Simulation summary

Calculations on Mn3Fe4Co intermetallic (space group P2/m, No. 10) (under 5 GPa) with MEAM (force field) yield an average volume per atom of 11.5 Å^3/atom.
Calculations on Ba3S (space group Cmme) with r2SCAN meta-GGA yield an average volume per atom of 45.4 Å^3/atom.
Calculations on CsGeBiCl6 (space group P312, No. 149) with DFT (PBEsol) yield an average volume per atom of 35.6 Å^3/atom.
With r2SCAN meta-GGA, we obtain for the vanadium cadmium oxide V4CdO10 (space group Amm2, No. 38) (-0.75% [001] uniaxial strain) an average volume per atom of 14.6 Å^3/atom.